First-principles data

compound, symmetry, case, theory, remark, result
the reaction SiH3Cl* → SiH3* + Cl* on Si-terminated Mo3Si(110), -, -, rev-vdW-DF2, this method missed its lab check, "energy barrier for the surface reaction from the adsorbed initial state 0.22 eV; transition-state level on the energy profile, with the gas-phase reactant as zero -1.36 eV"
"hydroxylated monoclinic HfO₂(-111) surface (2.3 terminal OH/nm², 2.3 bridging OH/nm²)", -, "Cl atom (in Cl3Hf; bonded to Hf) of reacted HfCl4 (split into Cl3Hf (on Hf and O) and Cl (on Hf)), adsorption density 0.76 nm⁻²", r²SCAN on r²SCAN+rVV10 geometries, other products may be lower, "Cl Bader charge (ground state) -0.62 e; atoms-in-molecules (AIM) charge on Cl with the core vacancy present and its charge counted 0.10 e; number of electrons gained by the adsorbate on core-hole formation from Bader analysis, which overestimates the charge transfer 0.26"
wurtzite GaN with Mg on 37.5% of the cation sites and W on 12.5% of the cation sites, -, "stress-free, one quasi-random Ga24Mg18W6N48 cell", r²SCAN+rVV10, -, effective coordination number of Ga 3.6; mean bond distance of Ga to its bonded neighbours 1.936 Å; effective coordination number of Mg 3.8; mean bond distance of Mg to its bonded neighbours 2.062 Å; effective coordination number of W 3.9; mean bond distance of W to its bonded neighbours 1.873 Å
bare α-Al2O3(0001), -, "O atom (in C4H10AlO; bonded to C and Al, and to Al of the surface) of reacted AlMe2(OiPr) (split into C4H10AlO (on Al and O) and CH3 (on Al)), coverage 0.73 per nm²", r²SCAN ΔSCF on r²SCAN+rVV10 geometries, "its lab check passed, but had no case like this; other products may be lower", "O 1s binding energy (referenced to the vacuum level of the adsorbate-free surface, calibrated to one measured line) 537.55 eV; O 1s relative binding energy (substrate line set to zero) 2.21 eV; ΔBE_initial(O 1s) vs. substrate peak 1.88 eV; final-state contribution to the O 1s core-level shift relative to the substrate peak 0.33 eV"
molybdenum (Mo), "Im-3m, cubic", "Sᵢ, in equilibrium with S₂ at 1 bar, compound phases excluded", RPBE on rescaled r²SCAN geometries, not checked against measurements, "log₁₀ ceq (dissolved S atoms per host atom, T = 100 °C) -51.4; log₁₀ ceq (dissolved S atoms per host atom, T = 400 °C) -30.6; log₁₀ ceq (dissolved S atoms per host atom, T = 800 °C) -21.0"
gas-phase dissociative ionization e⁻ + SH(NEt2) → SH + NEt2⁺ (rearranged) + 2 e⁻, -, -, ωB97M-V//ωB97X-D3(BJ), not checked against measurements, thermodynamic threshold (T = 0 K) 7.60 eV
"Ru(0001), with a quarter layer of O in hcp hollows (2×2)", -, "surface Ru atom (bonded to O and 9 Ru, and to Cl of the adsorbate; 1.1 Å below the adsorbate-free surface's top heavy atom; one of 2 alike) beside reacted SnCl4 (split into Cl3Sn (on O and Ru) and Cl (on Ru)), coverage 0.99 per nm²", PBEsol ΔSCF on r²SCAN+rVV10 geometries, "its lab check passed, but had no case like this; other products may be lower", "Ru 3d5/2 BE (vs. EF, one-point calibration to experiment) 280.14 eV; Ru 3d5/2 relative binding energy (substrate line set to zero) 0.14 eV"
P2* on Si-terminated C54-TiSi₂(111), -, -, rev-vdW-DF2, "some starts fell apart, so it may be short-lived", "net Bader charge of the adsorbate -1.40 e; work-function difference between the surface with and without the adsorbate, one adsorbate per 1.36 nm² 0.03 eV; ω_max of the adsorbate (harmonic) 340 cm⁻¹"